Simulation summary

- amorphous In-Zn oxide (In:Zn = 2:1), O atom (bonded to 3 In and 1 Zn; 3.10 Å from the defect) at an O vacancy (charge 0; the missing O was bonded to 2 In and 1 Zn; nearest metals In at 1.5 Å, In at 1.9 Å, Zn at 2.1 Å, Zn at 3.6 Å and In at 3.6 Å): r2SCAN (remark: not checked against measurements; a learned potential made the glass; includes a lasting rearrangement of the glass; with the core hole its sign may differ) initial-state oxygen 1s core-electron binding energy minus its mean value in the film without defects -0.04 eV, O 1s binding energy shift without final-state effects, relative to the same atom in the absence of the defect -0.19 eV
- amorphous Ga-Zn oxide (Ga:Zn = 1:5), O atom (bonded to 1 Ga and 3 Zn; 2.82 Å from the defect) at an O vacancy with one H 2.6 Å away (charge -1; as H on metal; the missing O was bonded to 1 Ga and 2 Zn; the metals nearest to the vacant site are Zn at 1.4 Å, Zn at 1.5 Å, Zn at 1.8 Å, Ga at 2.5 Å and Zn at 2.9 Å): r2SCAN (remark: not checked against measurements; a learned potential made the glass; it may ionize in a larger cell; metals trap two of the electrons, and in HSE06 such forms are almost never as stable as charge +1; without the cell's charged background, about 0.2 eV higher per unit of positive charge; with the core hole its sign may differ) initial-state oxygen 1s core-electron binding energy minus its mean value in the film without defects 0.44 eV, O 1s binding energy shift without final-state effects, relative to the same atom in the absence of the defect 0.27 eV
- a-Ga-Zn-O (cation ratio Ga:Zn = 5:1), O atom (bonded to 3 Ga; to 3 Ga and 1 Zn without the defect; 2.87 Å from the defect) at an O vacancy holding two H (charge 0; as two H on metals; the missing O was bonded to 3 Ga; nearest metals Ga at 1.7 Å, Ga at 1.9 Å, Ga at 2.1 Å, Zn at 2.9 Å and Ga at 3.0 Å): r2SCAN (remark: not checked against measurements; a learned potential made the glass; with the core hole its sign may differ) initial-state oxygen 1s core-electron binding energy minus its mean value in the film without defects 0.69 eV, O 1s binding energy shift without final-state effects, relative to the same atom in the absence of the defect -0.05 eV
- a-In-Zn-O (cation ratio In:Zn = 1:2), O atom (bonded to 2 In and 2 Zn; to 2 In and 1 Zn without the defect; 2.75 Å from the defect) at interstitial H (charge -1; as a hydroxyl; nearest metals Zn at 2.4 Å, Zn at 2.4 Å, Zn at 2.4 Å, Zn at 2.4 Å and In at 2.5 Å): r2SCAN (remark: not checked against measurements; a learned potential made the glass; it may ionize in a larger cell; metals trap two of the electrons, and in HSE06 such forms are almost never as stable as charge +1; without the cell's charged background, about 0.2 eV higher per unit of positive charge; with the core hole its sign may differ) initial-state oxygen 1s core-electron binding energy minus its mean value in the film without defects -0.30 eV, O 1s binding energy shift without final-state effects, relative to the same atom in the absence of the defect 0.17 eV
- amorphous In-Ga oxide (In:Ga = 3:1), O atom (neighbours Ga at 1.91 Å (which has 4 O), Ga at 2.03 Å (5 O), In at 2.31 Å (6 O), In at 2.34 Å (5 O); 2.53 Å from the defect) at an O vacancy holding one H (charge +1; as H on metal; the missing O was bonded to 3 In and 1 Ga; nearest metals In at 2.0 Å, In at 2.1 Å, Ga at 2.1 Å, In at 2.7 Å and Ga at 3.7 Å): r2SCAN (remark: not checked against measurements; a learned potential made the glass; without the cell's charged background, about 0.2 eV higher per unit of positive charge; with the core hole its sign may differ) initial-state oxygen 1s core-electron binding energy minus its mean value in the film without defects 0.62 eV, O 1s binding energy shift without final-state effects, relative to the same atom in the absence of the defect 0.41 eV
- a-In-Ga-O (cation ratio In:Ga = 2:1), O atom (bonded to 1 In and 2 Ga; 3.68 Å from the defect) at interstitial H (charge -1; as a hydroxyl; nearest metals In at 2.8 Å, In at 2.8 Å, In at 3.0 Å, In at 3.0 Å and In at 3.2 Å): r2SCAN (remark: not checked against measurements; a learned potential made the glass; metals trap two of the electrons, and in HSE06 such forms are almost never as stable as charge +1; includes a lasting rearrangement of the glass; without the cell's charged background, about 0.2 eV higher per unit of positive charge; with the core hole its sign may differ) initial-state oxygen 1s core-electron binding energy minus its mean value in the film without defects 0.56 eV, O 1s binding energy shift without final-state effects, relative to the same atom in the absence of the defect 0.13 eV
- amorphous In2O3, O atom (bonded to 3 In; 2.81 Å from the defect) at two interstitial H from a split H2 (charge 0; as one H on metal and a hydroxyl; the metals nearest to either H are In at 1.9 Å, In at 2.1 Å, In at 2.6 Å, In at 2.6 Å and In at 3.1 Å): r2SCAN (remark: not checked against measurements; a learned potential made the glass; includes a lasting rearrangement of the glass; with the core hole its sign may differ) initial-state oxygen 1s core-electron binding energy minus its mean value in the film without defects -0.14 eV, O 1s binding energy shift without final-state effects, relative to the same atom in the absence of the defect -0.03 eV
- a-In-Zn-O (cation ratio In:Zn = 1:1), O atom (bonded to 3 In and 1 Zn; 3.65 Å from the defect) at an O vacancy holding one H (charge +1; as H on metal; the missing O was bonded to 1 In and 3 Zn; nearest metals Zn at 2.0 Å, In at 2.2 Å, Zn at 2.3 Å, In at 3.0 Å and Zn at 3.1 Å): r2SCAN (remark: not checked against measurements; a learned potential made the glass; includes a lasting rearrangement of the glass; without the cell's charged background, about 0.2 eV higher per unit of positive charge; with the core hole its sign may differ) initial-state oxygen 1s core-electron binding energy minus its mean value in the film without defects -0.19 eV, O 1s binding energy shift without final-state effects, relative to the same atom in the absence of the defect -0.05 eV